[revTPSS] ordered MgSe0.2S0.4Te0.4 (Imm2, orthorhombic) (remark: doubtful: it includes the strain energy of another functional's geometry): ΔE_mix vs. Imm2 Mg5Se3Te2 and Imm2 Mg5S3Te2 = 1.202 meV per atom